Calculated properties

compound & symmetry & case & experiment & method & remark & result \\
\hline
rhombohedral Al3InO6 & R3, #146 & - & - & PBE0 & - & theoretical widest gap near the Fermi level 5.971 eV; theoretical gap between filled and empty levels 5.971 eV \\
WN & P63mc & - & WN (hexagonal, P-6m2): density 15940 kg/m³ & LDA & - & lattice constant a 2.870 Å; density 14.56 g/cm³ \\
In3GaAlP5 & R3m & (11-20) surface, 8.1 Å film & - & LAK & - & theoretical band gap 1.94 eV \\
rhombohedral InTl & R-3m, #166 & (11-20) facet, film thickness 10.4 Å & - & r²SCAN & - & work function 3.65 eV \\
BeSiP2 & - & film, in (11-20) orientation,, thickness ≈ 11 Å, indices referred to the ordered cell & - & HSE03 & - & theoretical smallest direct gap 1.379 eV \\
hexagonal LiCaAs & P-62m, #189 & (10-10) facet, film thickness 12.4 Å & - & GGA-PBE & - & electron affinity 2.13 eV \\
Na3WMo2O6 & C2/m & (100) surface, 5.1 Å film & - & r²SCAN+D3(BJ)-ATM & - & work function 2.04 eV \\
GeAlAsSe & P4/mmm & (110) surface, 5.5 Å film & - & rVV10 & doubtful: it includes the strain energy of another functional's geometry & surface energy 0.34 J/m² \\
monoclinic MgSr2B2S6 & C2/m, #12 & (1 0 0) facet, film thickness 14.5 Å & - & GGA-PBEsol & - & surface energy 0.50 J/m² \\
Cr2I2ClBr3 & - & 2D slab & - & GGA-PBE & doubtful & electron affinity 4.89 eV \\
MnFePtGa & F-43m & - & - & GGA-PBE & - & net magnetic moment 1.04 μB per atom \\
monoclinic Bi4SbAs3Se6Te6 & Pm, #6 & - & - & PET-OMat-S+D3(BJ) (machine-learned potential) & - & volume 28.3 Å³ per atom \\